Computed values

Compound; Space group; Theory; Remark; net spin moment [Bohr magnetons per atom]
MgSnN2 (magnesium tin nitride); P4_12_12; r2SCAN meta-GGA; -; 0.00
ScAlN2; R-3m; HSE06 hybrid DFT; -; 0.00
Co2O(SO4); I41/amd; r2SCAN+U+rVV10; -; 0.00
OsAsP; Pmn2_1; r2SCAN meta-GGA; -; 0.00
CsNbBr3; P6_3/mmc; DFT (PBE); -; 0.00
CeMg8C; P4/nmm; r2SCAN meta-GGA; -; 0.00
PrPdSn; P-62m; DFT (PBE); 4f moments left out; 0.00
RbNa2Au3Bi2; R-3m; r2SCAN+rVV10; -; 0.00